Simulation summary

r²SCAN+SOC run on WMoRu3Rh3 intermetallic (space group Amm2) finished: cell volume per atom = 14.0 Å3/atom
PBEsol run on BaAl intermetallic (space group Cmcm) finished: cell volume per atom = 35.7 Å3/atom